Simulation summary

We ran r2SCAN meta-GGA on Ba3Bi2TeO9 [P-3c1, trigonal] and found that its Ba 5p electron count per atom (filled states) is 5.9, its normalized first moment of the occupied Ba 5p projected density of states about the VBM is -11.68 eV, its Bi 6s electron count per atom (filled states) is 1.7, its normalized first moment of the occupied Bi 6s projected density of states about the VBM is -8.07 eV, its Bi 6p electron count per atom (filled states) is 1.4 and its normalized first moment of the occupied Bi 6p projected density of states about the VBM is -4.17 eV.